Ne–Au pair (neutral atoms, isolated), zero of energy at infinitely separated atoms, lowest electronic state obtained by scalar-relativistic PBE0 (remark: not checked against measurements) → interaction energy (0.6 Å apart) 659.4 eV, interaction energy (0.7 Å apart) 385.3 eV, interaction energy (0.8 Å apart) 235.0 eV, interaction energy (0.9 Å apart) 146.8 eV, interaction energy (1 Å apart) 92.92 eV, interaction energy (1.1 Å apart) 59.48 eV
B–Mn pair (neutral atoms, isolated), zero of energy at infinitely separated atoms, lowest electronic state obtained by scalar-relativistic r2SCAN (remark: not checked against measurements) → interaction energy (0.8 Å apart) 50.86 eV, interaction energy (0.9 Å apart) 29.17 eV, interaction energy (1 Å apart) 16.29 eV, interaction energy (1.1 Å apart) 8.813 eV, interaction energy (1.2 Å apart) 4.355 eV, interaction energy (1.3 Å apart) 1.657 eV
Na–Re pair (neutral atoms, isolated), zero of energy at infinitely separated atoms, lowest electronic state obtained by scalar-relativistic MP2 (remark: not checked against measurements) → interaction energy (0.7 Å apart) 374.9 eV, interaction energy (0.8 Å apart) 230.2 eV
an isolated pair of neutral F and Rb atoms, lowest electronic state found, relative to the separate atoms by scalar-relativistic CCSD(T) (remark: not checked against measurements) → interaction energy (1.6 Å apart) 0.069 eV, interaction energy (1.8 Å apart) -3.137 eV
S–Nb pair (neutral atoms, isolated), zero of energy at infinitely separated atoms, lowest electronic state obtained by scalar-relativistic Hartree-Fock (remark: not checked against measurements) → interaction energy (0.5 Å apart) 1232.6 eV, interaction energy (0.6 Å apart) 707.8 eV, interaction energy (0.7 Å apart) 441.2 eV, interaction energy (0.8 Å apart) 284.8 eV, interaction energy (0.9 Å apart) 184.3 eV, interaction energy (1 Å apart) 118.5 eV
isolated neutral Cs–Cs atom pair, zero of energy at infinitely separated atoms, lowest electronic state obtained by scalar-relativistic LDA (remark: not checked against measurements) → interaction energy (1.4 Å apart) 94.62 eV, interaction energy (1.5 Å apart) 69.95 eV, interaction energy (1.6 Å apart) 52.13 eV, interaction energy (1.8 Å apart) 27.65 eV, interaction energy (2 Å apart) 14.79 eV, interaction energy (2.2 Å apart) 7.892 eV
an isolated pair of neutral Co and Bi atoms, lowest electronic state found, relative to the separate atoms by scalar-relativistic MP2 (remark: not checked against measurements; lacks spin-orbit coupling, which matters here) → interaction energy (1 Å apart) 195.0 eV, interaction energy (1.1 Å apart) 124.3 eV, interaction energy (2.2 Å apart) -0.830 eV
an isolated pair of neutral Ga and Hf atoms, lowest electronic state found, relative to the separate atoms by scalar-relativistic ωB97M-V (remark: not checked against measurements; lacks spin-orbit coupling, which matters here) → interaction energy (1.6 Å apart) 12.35 eV, interaction energy (1.8 Å apart) 5.012 eV, interaction energy (2 Å apart) 1.389 eV, interaction energy (2.2 Å apart) -0.403 eV, interaction energy (2.4 Å apart) -1.230 eV
an isolated pair of neutral P and Ga atoms, lowest electronic state found, relative to the separate atoms by scalar-relativistic LDA (remark: not checked against measurements) → interaction energy (1.1 Å apart) 40.82 eV, interaction energy (1.2 Å apart) 25.86 eV, interaction energy (1.3 Å apart) 15.80 eV, interaction energy (1.4 Å apart) 8.991 eV, interaction energy (1.5 Å apart) 4.433 eV, interaction energy (1.6 Å apart) 1.462 eV
an isolated pair of neutral Ga and W atoms, lowest electronic state found, relative to the separate atoms by scalar-relativistic ωB97M-V (remark: not checked against measurements; lacks spin-orbit coupling, which matters here) → interaction energy (1.6 Å apart) 11.71 eV, interaction energy (1.8 Å apart) 4.374 eV, interaction energy (2 Å apart) 0.849 eV, interaction energy (2.2 Å apart) -1.020 eV, interaction energy (2.4 Å apart) -1.787 eV
Zn–Se pair (neutral atoms, isolated), zero of energy at infinitely separated atoms, lowest electronic state obtained by scalar-relativistic PBE0 (remark: not checked against measurements) → interaction energy (2 Å apart) -0.951 eV, interaction energy (2.2 Å apart) -1.174 eV
Sc–Zn pair (neutral atoms, isolated), zero of energy at infinitely separated atoms, lowest electronic state obtained by scalar-relativistic CCSD(T) (remark: not checked against measurements) → interaction energy (0.5 Å apart) 1134.6 eV, interaction energy (0.6 Å apart) 597.1 eV, interaction energy (0.7 Å apart) 341.2 eV, interaction energy (0.8 Å apart) 209.6 eV, interaction energy (0.9 Å apart) 134.6 eV, interaction energy (1 Å apart) 87.91 eV
Ne–Al pair (neutral atoms, isolated), zero of energy at infinitely separated atoms, lowest electronic state obtained by scalar-relativistic CCSD(T) (remark: not checked against measurements) → interaction energy (0.9 Å apart) 51.99 eV, interaction energy (1 Å apart) 30.99 eV, interaction energy (1.1 Å apart) 18.84 eV, interaction energy (1.2 Å apart) 11.75 eV, interaction energy (1.3 Å apart) 7.567 eV, interaction energy (1.4 Å apart) 5.052 eV
Ni–Y pair (neutral atoms, isolated), zero of energy at infinitely separated atoms, lowest electronic state obtained by scalar-relativistic Hartree-Fock (remark: not checked against measurements) → interaction energy (0.25 Å apart) 11068.3 eV, interaction energy (0.3 Å apart) 7203.8 eV, interaction energy (0.35 Å apart) 4792.6 eV, interaction energy (0.4 Å apart) 3344.4 eV, interaction energy (0.45 Å apart) 2395.2 eV, interaction energy (0.5 Å apart) 1743.7 eV
F–Tc pair (neutral atoms, isolated), zero of energy at infinitely separated atoms, lowest electronic state obtained by scalar-relativistic r2SCAN (remark: not checked against measurements) → interaction energy (0.5 Å apart) 778.7 eV, interaction energy (0.6 Å apart) 424.4 eV, interaction energy (0.7 Å apart) 231.9 eV
an isolated pair of neutral Br and Os atoms, lowest electronic state found, relative to the separate atoms by scalar-relativistic r2SCAN (remark: not checked against measurements; lacks spin-orbit coupling, which matters here) → interaction energy (1.1 Å apart) 133.4 eV, interaction energy (1.2 Å apart) 83.35 eV, interaction energy (1.3 Å apart) 51.95 eV, interaction energy (1.4 Å apart) 31.97 eV, interaction energy (1.5 Å apart) 19.12 eV, interaction energy (1.6 Å apart) 10.44 eV
Mg–Cd pair (neutral atoms, isolated), zero of energy at infinitely separated atoms, lowest electronic state obtained by scalar-relativistic MP2 (remark: not checked against measurements) → interaction energy (0.5 Å apart) 1109.6 eV, interaction energy (0.6 Å apart) 632.9 eV, interaction energy (0.7 Å apart) 387.0 eV, interaction energy (0.8 Å apart) 249.1 eV, interaction energy (0.9 Å apart) 161.3 eV, interaction energy (1 Å apart) 103.5 eV
F–Ti pair (neutral atoms, isolated), zero of energy at infinitely separated atoms, lowest electronic state obtained by scalar-relativistic LDA (remark: not checked against measurements) → interaction energy (1.5 Å apart) -6.198 eV
Ni–Pt pair (neutral atoms, isolated), zero of energy at infinitely separated atoms, lowest electronic state obtained by scalar-relativistic PBE0 (remark: not checked against measurements) → interaction energy (0.8 Å apart) 429.9 eV, interaction energy (0.9 Å apart) 254.0 eV
I–Os pair (neutral atoms, isolated), zero of energy at infinitely separated atoms, lowest electronic state obtained by scalar-relativistic ωB97M-V (remark: not checked against measurements; lacks spin-orbit coupling, which matters here) → interaction energy (2 Å apart) 1.085 eV, interaction energy (2.2 Å apart) -1.493 eV, interaction energy (2.4 Å apart) -2.244 eV
Ga–Au pair (neutral atoms, isolated), zero of energy at infinitely separated atoms, lowest electronic state obtained by scalar-relativistic ωB97M-V (remark: not checked against measurements) → interaction energy (1.4 Å apart) 29.95 eV, interaction energy (1.5 Å apart) 17.89 eV, interaction energy (1.6 Å apart) 10.12 eV, interaction energy (1.8 Å apart) 1.912 eV, interaction energy (2 Å apart) -1.393 eV, interaction energy (2.2 Å apart) -2.587 eV
isolated neutral Rb–Rb atom pair, zero of energy at infinitely separated atoms, lowest electronic state obtained by scalar-relativistic r2SCAN (remark: not checked against measurements) → interaction energy (0.3 Å apart) 8709.7 eV, interaction energy (0.35 Å apart) 5874.6 eV, interaction energy (0.4 Å apart) 4072.0 eV, interaction energy (0.45 Å apart) 2945.8 eV, interaction energy (0.5 Å apart) 2197.2 eV, interaction energy (0.6 Å apart) 1183.0 eV
Ca–V pair (neutral atoms, isolated), zero of energy at infinitely separated atoms, lowest electronic state obtained by scalar-relativistic ωB97M-V (remark: not checked against measurements) → interaction energy (1.1 Å apart) 49.03 eV, interaction energy (1.2 Å apart) 32.35 eV, interaction energy (1.3 Å apart) 21.32 eV, interaction energy (1.4 Å apart) 14.02 eV, interaction energy (1.5 Å apart) 9.297 eV, interaction energy (1.6 Å apart) 6.155 eV
B–Ca pair (neutral atoms, isolated), zero of energy at infinitely separated atoms, lowest electronic state obtained by scalar-relativistic Hartree-Fock (remark: not checked against measurements) → interaction energy (1.4 Å apart) 8.326 eV, interaction energy (1.5 Å apart) 6.164 eV, interaction energy (1.6 Å apart) 4.394 eV, interaction energy (1.8 Å apart) 1.904 eV, interaction energy (2 Å apart) 0.440 eV, interaction energy (2.2 Å apart) -0.258 eV
Li–In pair (neutral atoms, isolated), zero of energy at infinitely separated atoms, lowest electronic state obtained by scalar-relativistic MP2 (remark: not checked against measurements) → interaction energy (2.4 Å apart) -0.463 eV
Be–P pair (neutral atoms, isolated), zero of energy at infinitely separated atoms, lowest electronic state obtained by scalar-relativistic PBE0 (remark: not checked against measurements) → interaction energy (0.7 Å apart) 71.01 eV, interaction energy (0.8 Å apart) 46.95 eV, interaction energy (0.9 Å apart) 32.22 eV, interaction energy (1 Å apart) 22.20 eV, interaction energy (1.1 Å apart) 14.85 eV, interaction energy (1.2 Å apart) 9.464 eV
Be–Cd pair (neutral atoms, isolated), zero of energy at infinitely separated atoms, lowest electronic state obtained by scalar-relativistic r2SCAN (remark: not checked against measurements) → interaction energy (1.5 Å apart) 6.118 eV, interaction energy (1.6 Å apart) 4.337 eV, interaction energy (1.8 Å apart) 2.229 eV, interaction energy (2 Å apart) 0.967 eV, interaction energy (2.2 Å apart) 0.314 eV, interaction energy (2.4 Å apart) 0.006 eV
Fe–I pair (neutral atoms, isolated), zero of energy at infinitely separated atoms, lowest electronic state obtained by scalar-relativistic PBE0 (remark: not checked against measurements) → interaction energy (0.7 Å apart) 654.3 eV, interaction energy (0.8 Å apart) 404.7 eV, interaction energy (0.9 Å apart) 257.4 eV, interaction energy (1 Å apart) 163.0 eV, interaction energy (1.1 Å apart) 103.5 eV, interaction energy (1.2 Å apart) 67.52 eV
an isolated pair of neutral Co and Hg atoms, lowest electronic state found, relative to the separate atoms by scalar-relativistic r2SCAN (remark: not checked against measurements; r2SCAN's free Co atom has a configuration that isn't the lowest in CCSD(T)) → interaction energy (1.6 Å apart) 13.10 eV, interaction energy (1.8 Å apart) 4.903 eV, interaction energy (2 Å apart) 1.357 eV, interaction energy (2.2 Å apart) -0.034 eV, interaction energy (2.4 Å apart) -0.484 eV
Li–Re pair (neutral atoms, isolated), zero of energy at infinitely separated atoms, lowest electronic state obtained by scalar-relativistic ωB97M-V (remark: not checked against measurements; lacks spin-orbit coupling, which matters here) → interaction energy (2.2 Å apart) -0.161 eV
Mg–Cs pair (neutral atoms, isolated), zero of energy at infinitely separated atoms, lowest electronic state obtained by scalar-relativistic LDA (remark: not checked against measurements) → interaction energy (0.5 Å apart) 1232.2 eV, interaction energy (0.6 Å apart) 733.8 eV, interaction energy (0.7 Å apart) 452.0 eV, interaction energy (0.8 Å apart) 281.5 eV, interaction energy (0.9 Å apart) 181.6 eV, interaction energy (1 Å apart) 122.7 eV
an isolated pair of neutral O and Ca atoms, lowest electronic state found, relative to the separate atoms by scalar-relativistic MP2 (remark: not checked against measurements) → interaction energy (1.5 Å apart) -2.603 eV